First-principles data

Q: What does r2SCAN give for an O atom (neighbours Ga at 1.98 Å (which has 5 O), In at 2.07 Å (4 O), In at 2.08 Å (5 O); 3.18 Å from the defect) at an O vacancy (charge +2; the missing O was bonded to 2 In, 1 Ga and 1 Zn; nearest metals In at 2.3 Å, Zn at 2.5 Å, In at 3.0 Å, Ga at 3.3 Å and Ga at 3.4 Å) in non-crystalline InGaZnO4 formed by cooling at 270 kelvin per picosecond (remark: such values missed their lab check; a learned potential made the glass; includes a lasting rearrangement of the glass)?
A: The oxygen-17 quadrupolar coupling C_Q is 5.45 MHz and the quadrupolar asymmetry parameter ηQ is 0.36.

Task: estimate the r2SCAN result for an O atom (bonded to 3 Ga at 1.81 to 1.94 Å) in In-Ga-O in the amorphous phase (In:Ga at. ratio 1:1) (quenched sample no. 2, free of defects) (remark: such values missed their lab check; a learned potential made the glass).
Answer: oxygen-17 quadrupolar coupling C_Q 5.84 MHz and quadrupolar asymmetry parameter ηQ 0.24

Task: estimate the HSE06 on r²SCAN geometries result for an O atom (bonded to 2 In and 1 Ga; 3.73 Å from the defect) at interstitial H (charge +1; as a hydroxyl; nearest metals Ga at 2.4 Å, Zn at 2.6 Å, In at 2.6 Å, Ga at 2.7 Å and Zn at 2.9 Å) in amorphous multicomponent oxide with In, Ga and Zn cations in a mole ratio of 1:3:2 (remark: such values missed their lab check; a learned potential made the glass).
Answer: oxygen-17 quadrupolar coupling C_Q 4.69 MHz